{"formula": "yttrium aluminium monoclinic (Y4Al2O9)", "case": "Er_{Y}, site 4e at 0.02 0.1 0.31, in the growth that favours it most", "xc": "r²SCAN with HSE06 band edges", "energy of defect formation with the Fermi level at the gap centre [eV]": 0.12}
{"formula": "Cu3P4S3Br3", "sg": "Pnma, No. 62", "case": "Se_{Br}, site 8d at 0.2 0.05 0.84, in equilibrium with the phases into which the crystal would decompose", "xc": "r²SCAN with HSE06 band edges", "remark": "further charges may be stable", "energy of defect formation with the Fermi level at the gap centre [eV]": 0.81}
{"formula": "SiP2O7", "sg": "P63/m, No. 176", "case": "B_{Si}, in the growth that favours it most", "xc": "r²SCAN with HSE06 band edges", "remark": "further charges may be stable", "energy of defect formation with the Fermi level at the gap centre [eV]": 2.59}
{"formula": "In2Se2S", "sg": "C2/m, No. 12", "case": "Mg_{In}, site 4i at 0.34 0 -0.0, in the growth that favours it most", "xc": "r²SCAN+rVV10 with HSE06 band edges", "remark": "further charges may be stable; The perfect crystal gains by a distortion that a defect or a carrier set off in another calculation, so it is probably unstable at 0 K, and these numbers are for the undistorted form", "energy of defect formation with the Fermi level at the gap centre [eV]": 0.75}
{"formula": "Rb2Li14Pb3O14", "sg": "Immm", "case": "Li vacancy, site 16o at 0.23 0.34 0.13, in the growth that favours it most", "xc": "r²SCAN with HSE06 band edges", "remark": "further charges may be stable", "energy of defect formation with the Fermi level at the gap centre [eV]": 1.07}
{"formula": "brownmillerite-type Ca2Al2O5", "case": "H_{i}, in the growth that favours it most", "xc": "r²SCAN with HSE06 band edges", "energy of defect formation with the Fermi level at the gap centre [eV]": 1.60}
{"formula": "Cu2HgSnTe4", "sg": "I-42m", "case": "Al on Sn's site, in the growth that favours it most", "xc": "r²SCAN+rVV10 with HSE06 band edges", "energy of defect formation with the Fermi level at the gap centre [eV]": 0.14}
{"formula": "ZnSn2O5 (zinc tin oxide)", "sg": "Cmcm, No. 63", "case": "Zn_{Sn}, in the growth that favours it most", "xc": "r²SCAN with HSE06 band edges", "remark": "further charges may be stable", "energy of defect formation with the Fermi level at the gap centre [eV]": 2.21}
{"formula": "Sr3ZnPtO6 (strontium zinc platinum oxide)", "sg": "R-3c, No. 167", "case": "V_{Pt}, in the growth that favours it most", "xc": "r²SCAN with HSE06 band edges", "remark": "further charges may be stable", "energy of defect formation with the Fermi level at the gap centre [eV]": 0.56}
{"formula": "ordered Mg0.5Cd0.5Te", "sg": "Pmn21, No. 31", "case": "H_{i}, in the growth that favours it most", "xc": "r²SCAN+rVV10 with HSE06 band edges", "energy of defect formation with the Fermi level at the gap centre [eV]": 2.05}
{"formula": "CsTmS2", "sg": "R-3m", "case": "Cs on Tm's site, in the growth that favours it most", "xc": "r²SCAN+rVV10 with HSE06 band edges", "remark": "further charges may be stable", "energy of defect formation with the Fermi level at the gap centre [eV]": 2.53}
{"formula": "scheelite SrWO4", "sg": "I41/a, No. 88", "case": "W_{i}, in the growth that favours it most", "xc": "r²SCAN with HSE06 band edges", "remark": "further charges may be stable", "energy of defect formation with the Fermi level at the gap centre [eV]": 3.26}
{"formula": "orthorhombic MgB12C2", "case": "V_{C}, in the growth that favours it most", "xc": "r²SCAN with HSE06 band edges", "remark": "further charges may be stable", "energy of defect formation with the Fermi level at the gap centre [eV]": 3.23}
{"formula": "Cu2SiSeS2", "sg": "Imm2, No. 44", "case": "H_{i}, in the growth that favours it most", "xc": "r²SCAN with HSE06 band edges", "energy of defect formation with the Fermi level at the gap centre [eV]": 1.75}
{"formula": "Y2ScInS6", "sg": "R3", "case": "F on S's site, site 9b at 0.04 0.35 0.77, in the growth that favours it most", "xc": "r²SCAN with HSE06 band edges", "energy of defect formation with the Fermi level at the gap centre [eV]": 0.43}
{"formula": "ScSbTe3", "sg": "Pnma, No. 62", "case": "Sc_{Sb}, in the growth that favours it most", "xc": "r²SCAN+rVV10 with HSE06 band edges", "energy of defect formation with the Fermi level at the gap centre [eV]": 0.68}
{"formula": "ordered AgIn0.5Ga0.5S2", "sg": "I-4, No. 82", "case": "H_{i}, in the growth that favours it most", "xc": "r²SCAN with HSE06 band edges", "energy of defect formation with the Fermi level at the gap centre [eV]": 1.20}
{"formula": "stannite Ag2CdGeSe4", "sg": "I-42m, No. 121", "case": "Co_{Ge}, in the growth that favours it most", "xc": "r²SCAN+rVV10 with HSE06 band edges", "energy of defect formation with the Fermi level at the gap centre [eV]": 1.33}
{"formula": "ordered BeGe0.5Si0.5P2", "sg": "I-4, No. 82", "case": "Al_{Ge}, in the growth that favours it most", "xc": "r²SCAN with HSE06 band edges", "energy of defect formation with the Fermi level at the gap centre [eV]": 0.32}
{"formula": "CuCdAlTe3 (copper cadmium aluminum telluride)", "sg": "Cm, No. 8", "case": "V_{Al}, in the growth that favours it most", "xc": "r²SCAN+rVV10 with HSE06 band edges", "energy of defect formation with the Fermi level at the gap centre [eV]": 0.69}
{"formula": "ordered MoSe0.5S1.5", "sg": "P3m1, No. 156", "case": "H_{i}, in the growth that favours it most", "xc": "r²SCAN+rVV10 with HSE06 band edges", "energy of defect formation with the Fermi level at the gap centre [eV]": 1.66}
{"formula": "YAB (YAl3(BO3)4)", "sg": "R32", "case": "F on O's site, site 9e at 0.15 0 0.5, in the growth that favours it most", "xc": "r²SCAN with HSE06 band edges", "remark": "further charges may be stable", "energy of defect formation with the Fermi level at the gap centre [eV]": 0.90}
{"formula": "Os2Si3", "sg": "Pbcn", "case": "B on Si's site, site 8d at 0.18 0.06 0.59, in the growth that favours it most", "xc": "r²SCAN with HSE06 band edges", "energy of defect formation with the Fermi level at the gap centre [eV]": 1.21}
{"formula": "tetragonal PbTiO3", "case": "O_{i}, in the growth that favours it most", "xc": "r²SCAN with HSE06 band edges", "remark": "further charges may be stable", "energy of defect formation with the Fermi level at the gap centre [eV]": 1.85}